Computed values

According to DD-r²SCANH with spin-orbit coupling, CdAlSbTe (space group R3m) has a smallest vertical gap relative to the band gap Eg, both from DD-r2SCANH of 0.00 eV. According to r²SCAN, the (30-31) facet of HfTaNi6 intermetallic (space group P-6m2) (no spin) has a surface energy γ of 2.6 J/m^2. At the strained cells' levels (r²SCAN, without spin-orbit coupling) level, Cu2GaBS4 (space group I-4) shows an electron DP constant of 4.8 eV. According to r²SCAN, gadolinium disilicate (space group P-1) has a theoretical band-gap energy of 4.4 eV. According to r²SCAN, η-Ti3NiAl2N has a line resistivity at 8 nm linewidth and 300 K (square cross-section, r2SCAN with any spin-orbit coupling correction) of 124.8 uOhm cm, a Drude relaxation time at 300 K of 27.4 fs, a phonon contribution to the resistivity at 77 K from Ziman's formula with the r2SCAN functional and any spin-orbit coupling (SOC) correction of 5.34 uOhm cm, a ħω_p (r²SCAN) of 1.60 eV, a phonon-limited TCR at 300 K (r2SCAN, including any SOC correction) of 0.426 % per K and a ratio of worst-direction to best-direction resistivity in r2SCAN, after any SOC correction of 1.00. According to strained cells' levels (r²SCAN, without spin-orbit coupling), the magnesium zinc sulfide MgZnS2 (space group P-4m2) has an electron DP constant of 4.3 eV. According to r²SCAN, orthorhombic perovskite YGaO3 has an elastic shear modulus of 94 GPa and an elastic modulus of 245 GPa. At the Meep, on r²SCAN level, the lanthanum copper antimonide LaCu2Sb2 (space group Cmcm) shows a dense-line contrast of the mask of 93.1 % and a mask-induced best-focus difference between two pitches of 10.2 nm. At the r²SCAN level, PrLuSe3 (space group Cmcm) shows a lattice contribution to the thermal conductivity at 300 K, maximized over direction (Boltzmann equation, r2SCAN functional) of 2.94 W/m-K. At the AMSET without the carriers' screening of phonons (r²SCAN's bands fitted to HSE06's, with spin-orbit coupling) level, B1 lithium chloride shows an AMSET-calculated electron mobility μe at 900 K of 4 cm²/Vs, a peak n-type thermoelectric power factor S²σ at 900 K from AMSET of 5.1 μW/(cm K²), a Seebeck coefficient calculated with AMSET at 900 K and an electron concentration of 10¹⁹ cm⁻³ of -353 μV/K, a zT_max (n-type, 900 K, assumed κ_lat) of 0.24, an electron drift mobility along the second-best axis at T = 900 K from AMSET of 4 cm²/Vs and an intrinsic electron–polar-phonon scattering rate at 900 K of 907.5 per ps. At the r²SCAN+U level, the magnesium chromium vanadium oxide MgCrVO4 (space group Imma) shows an average volume per atom of 11 A^3/atom. At the r²SCAN level, the (001) facet of zirconium iron silicide Zr6Fe16Si7 (space group I4/mmm) shows a surface energy γ of 2.0 J/m^2. According to r²SCAN, the (112) facet of Ag2Au2In intermetallic (space group C2/c) has a WF of 4.6 eV. At the r²SCAN+rVV10 level, the scandium nickel telluride Sc6NiTe2 (space group P-62m) shows an E_f of -0.8 eV atom⁻¹. According to r²SCAN, antiperovskite Y3TlC (space group Pm-3m) has an absolute ratio of negative- to positive-Grüneisen mode contributions to thermal expansion at 300 K, calculated with r²SCAN of 0.00 % and a mean linear thermal expansion coefficient at 300 K within the full quasi-harmonic approximation (r2SCAN) of 8.8 ppm/K. According to r²SCAN, KLiBaZnF6 (space group F-43m) has a lattice contribution to the thermal conductivity at 300 K, maximized over direction (Boltzmann equation, r2SCAN functional) of 1.87 W/m-K.